Computed values

| crystal | symmetry | system | functional | remark | result |
|---|---|---|---|---|---|
| RbKNaSb | #186 | - | rSCAN | - | formation energy from the elements -0.54 eV atom⁻¹ |
| CuAl₃ | #221 | - | WC | - | theoretical band gap 0.00 eV |
| Ta2W4Ti | R-3m | - | DFT (PBEsol) | - | room-temperature resistivity 13.0 μΩ-cm |
| CsKBiF₆ | #156 | - | AM05 | - | formation energy from the elements -2.45 eV atom⁻¹ |
| RhNiMgIn | #47 | - | optB86b-vdW | - | volume 15.1 Å^3/atom |
| BeZnS₂ | #160 | under biaxial strain of -1.6% in the (0001) plane | r2SCAN-L | - | strain energy Es 5.472 meV per atom; average of the two in-plane principal stresses (tension taken as positive) -2.942 GPa |
| CoRhF6 | R-3 | - | PET-OMat-S (machine-learned potential) | without LO-TO splitting | highest optical phonon frequency at Γ 536 cm^-1 |
| Sr₂CuZn | #160 | - | OFR2 | - | DOS near EF (about ±0.2 eV) 0.698 states/eV per atom; average band velocity magnitude at EF 4.888 10⁵ m/s |
| Zn2InN | R-3m | - | r2SCAN+SOC | - | formation energy from the elements 0.14 eV atom⁻¹ |
| Au₃Ga₂B | #25 | - | PET-OMat-S (machine-learned potential) | - | formation energy from the elements 0.19 eV atom⁻¹ |
| InAl₃O₆ | #8 | - | DFT (r2SCAN) | - | volume 10.5 Å^3/atom |
| CaCuTeF | P4/nmm | +1.5% biaxial strain in the (001) plane | PBEsol+SOC | - | lowest q = 0 optical phonon frequency ν_opt (minus sign if imaginary) 28.06 cm^-1 |
| NiAu₂In₄ | #166 | - | DFT (r2SCAN) | - | volume 21.4 Å^3/atom |
| Li₂CdIn | #216 | in the Li₂IrIn lattice | DFT (r2SCAN) | - | room-temperature resistivity 5.1 μΩ-cm |
| Mo2IrSi3 | P4/mmm | +3% biaxial strain in the (110) plane | AM05 | - | DOS near EF (about ±0.2 eV) 0.660 states/eV per atom; strain energy Es 23.34 meV per atom; average of the two in-plane principal stresses (tension taken as positive) 8.597 GPa |
| Ca₂TlInBr₅Cl | #1 | - | GW (G₀W₀@PBEsol) | - | theoretical band gap 5.23 eV |
| In₄P₃Sb | #38 | - | r2SCAN+D4 | - | volume 27.7 Å^3/atom |
| NiAl₄Si | #123 | - | DFT (PBEsol) | - | DOS near EF (about ±0.2 eV) 0.335 states/eV per atom |
| InSbGeTe4 | R3m | - | hybrid DFT (HSE06) | - | theoretical band gap 0.45 eV |
| Hg₂Cd₃S₄Se | #160 | - | PET-OMat-S (machine-learned potential) | - | lowest q = 0 optical phonon frequency ν_opt (minus sign if imaginary) 22.60 cm^-1 |
| ScSbSeTe₂ | #12 | - | HSE06+D3(BJ) | - | formation energy from the elements -0.95 eV atom⁻¹ |
| AlGaS₂F₂ | #6 | - | vdW-DF-cx | - | volume 19.5 Å^3/atom |
| NbRh₂Zn | #123 | in the MoRh₂Zn lattice | DFT (r2SCAN) | - | theoretical band gap 0.00 eV |
| PdAg | #187 | - | hybrid DFT (HSE06) | doubtful: it includes the strain energy of another functional's geometry | formation energy from the elements -0.12 eV atom⁻¹ |